First-principles data

Formula, Space group, System, Theory, ΔE_f [eV]
Mg3Ni2In2, R-3m, "Ni_Mg^{0} (14-fold site), supercell size: 28 atoms, reference: pure elements", PET-OMat-S (machine-learned potential), 0.31